When thorium monosilicide (Pnma, no. 62) (anion: Si) is calculated with r2SCAN, the hydrolysis energy (forming SiH4) is -2.78 eV per H₂O.